* tetragonal YbRu$_{2}$Si$_{2}$ (space group I4/mmm, tetragonal): LDA N(E) within ~0.4 eV of E$_{F}$ 2.743 states/eV per atom
* Zn4SSe2Te (space group Amm2): Stillinger-Weber (force field) bulk modulus K 80 GPa
* rhombohedral La$_{3}$Au$_{3}$BiSbPH$_{3}$ (space group R3, rhombohedral): HSE06 mass density 9.398 g/cc, mean NN distance 2.198 Å, a 7.767 Å, unit cell dimension c 13.92 Å, average distance from Bi to its 3 nearest neighbors 2.924 Å, average distance from P to its 3 nearest neighbors 2.438 Å
* CsKRb2Mg4Sb4 (space group I4mm): r2SCAN+D3(BJ) formation energy -0.74 eV per atom
* tetragonal LaCeY$_{6}$Ag$_{4}$ (space group I4/mmm, tetragonal): MACE-MPA-0 (machine-learned potential) V/N 27.3 Å3/atom
* tetragonal Sc$_{6}$CoNi$_{3}$Zn$_{2}$ (space group I4mm, tetragonal), -0.8% biaxial strain in the (001) plane: MACE-MPA-0 (machine-learned potential) V/N 16.6 Å3/atom
* trigonal W$_{2}$HfSi$_{2}$C$_{5}$ (space group P3m1, trigonal): rSCAN (remark: doubtful: it includes the strain energy of another functional's geometry) formation energy 0.19 eV per atom
* tetragonal Ni$_{2}$CuIn (space group P4/mmm, tetragonal): r2SCAN resistivity–mean free path product in the basal plane 20.36 10⁻¹⁶ Ω m², out-of-plane (c-axis) ρλ product 10.70 10⁻¹⁶ Ω m²